{"formula": "alpha-Al2O3", "sg": "R-3c", "case": "Ga on Al's site next to interstitial H, net spin 0 μB at charge +1 and 1 μB at charge 0, in a metastable form at charge +1", "xc": "DFT-r2SCAN", "remark": "one charge is never the lowest (negative U); other motions may carry the capture; the carrier changes its orbital on the way; one vibration describes it poorly; from an extrapolated curve; such barriers missed their lab check, and real ones can be far lower", "Marcus capture barrier (hole capture at charge 0) [eV]": 0.06}
{"formula": "m-hafnia", "case": "(N_O–V_O) defect complex, O sites: CN = 3 to Hf, d_avg = 2.08 Å, and CN = 3 to Hf, d_avg = 2.08 Å, M = 0 μB (q = +3), 1 μB (q = +2), metastable at q = +3", "xc": "DFT-HSE06", "remark": "a lower electronic state was found; one charge is never the lowest (negative U); the carrier changes its orbital on the way; one vibration describes it poorly; such barriers missed their lab check, and real ones can be far lower", "Marcus capture barrier (electron capture at charge +3) [eV]": 0.19}
{"formula": "α-gallium(III) nitride", "case": "(Fe_Ga–V_N) defect complex, total magnetization (μB): 4 for q = +2, 5 for q = +1", "xc": "DFT-HSE06", "remark": "such barriers missed their lab check, and real ones can be far lower", "Marcus capture barrier (electron capture at charge +2) [eV]": 0.56, "classical capture barrier from the configuration-coordinate curves (hole capture at charge +1) [eV]": 0.01, "Marcus capture barrier (hole capture at charge +1) [eV]": 0.02}
{"formula": "4H-SiC", "sg": "P63mc", "case": "B on C's site next to Mg on Si's site, on the quasi-cubic site of C and the quasi-cubic site of Si, net spin 2 μB at charge +1 and 1 μB at charge 0, in a metastable form at charge 0", "xc": "DFT-HSE06", "remark": "one charge is never the lowest (negative U); such barriers missed their lab check, and real ones can be far lower", "Marcus capture barrier (electron capture at charge +1) [eV]": 0.13}
{"formula": "c-silicon", "case": "(N_Si–Ni_i) defect complex, total magnetization (μB): 1 for q = 0, 0 for q = -1", "xc": "DFT-r2SCAN", "remark": "such barriers missed their lab check, and real ones can be far lower", "Marcus capture barrier (electron capture at charge 0) [eV]": 0.31, "Marcus capture barrier (hole capture at charge -1) [eV]": 0.10}
{"formula": "monoclinic ZrO2", "sg": "P21/c", "case": "Ni on Zr's site, net spin 2 μB at charge 0 and 1 μB at charge -1", "xc": "HISS", "remark": "the same atoms are lower as another defect; a lower electronic state was found; the host also self-traps holes; such barriers missed their lab check, and real ones can be far lower", "Marcus capture barrier (hole capture at charge -1) [eV]": 0.00}
{"formula": "beta-Ga2O3", "sg": "C2/m", "case": "Na on Ga's site, on the Ga site with 6 O neighbours at a mean 2.00 Å, net spin 0 μB at charge 0 and 1 μB at charge -1", "xc": "DFT-HSE06", "remark": "a lower electronic state was found; one vibration describes it poorly; the host also self-traps holes; from an extrapolated curve; such barriers missed their lab check, and real ones can be far lower", "Marcus capture barrier (hole capture at charge -1) [eV]": 0.29}
{"formula": "cubic boron nitride", "case": "B_N, total magnetization (μB): 1 for q = +1, 2 for q = 0", "xc": "DD-r2SCAN", "remark": "the spin is unsure; other motions may carry the capture; such barriers missed their lab check, and real ones can be far lower", "Marcus capture barrier (hole capture at charge 0) [eV]": 0.07}